DFT results

compound	symmetry	theory	E_f [eV/atom]
perfluoropentacene (C22F14)	No. 14	r2SCAN+D4	-0.7
Li2SrZn2Si2	No. 166	r2SCAN	-0.4